Task: estimate the LAK + Landauer transport result for N at the symmetric Σ5 (210)[001] tilt GB in W (bcc) (interstitial dopant, areal concentration 1.11×10¹⁸ m⁻²) (remark: the same calculation in r2SCAN missed its lab check on pure metals' clean boundaries; the functionals differ widely on the added resistance; may not be converged).
Answer: excess specific resistance relative to the clean boundary 0.070 fΩ m², RA product 1.66 fΩ m², mean reflection coefficient for electrons 55.3 % and area-normalized Landauer conductance 0.3337 ×10¹⁵ S/m²

Q: What does PBEsol + Landauer transport give for N at the Σ13 (510)[001] symmetric tilt grain boundary in fcc Cu (interstitial, 3.07 solute atoms per nm²) (remark: the same calculation in r2SCAN missed its lab check on pure metals' clean boundaries; may not be converged)?
A: The excess specific resistance relative to the clean boundary is 0.399 fΩ m², the RA product is 0.510 fΩ m², the mean reflection coefficient for electrons is 36.7 % and the area-normalized Landauer conductance is 0.7179 ×10¹⁵ S/m².

Q: What does PBEsol + spin-orbit coupling + Landauer transport give for Ta at the Σ3 (112)[1-10] symmetric tilt grain boundary in fcc Ir (substituting for Ir, 1.38 solute atoms per nm²) (remark: the same calculation in r2SCAN missed its lab check on pure metals' clean boundaries; the solute hardly binds there; the solute's site lies off the boundary plane; may not be converged)?
A: The excess specific resistance relative to the clean boundary is 0.077 fΩ m², the RA product is 0.679 fΩ m², the mean reflection coefficient for electrons is 56.3 % and the area-normalized Landauer conductance is 0.8300 ×10¹⁵ S/m².